orthorhombic Cu$_{2}$HgS$_{4}$Si (Pmn2$_{1}$), $\mathrm{Te_{S}}$ center (site 3 of 3), on 1 of 16 sublattice sites | DFT (r2SCAN) | substitution energy E$_{sub}$: 1.09 eV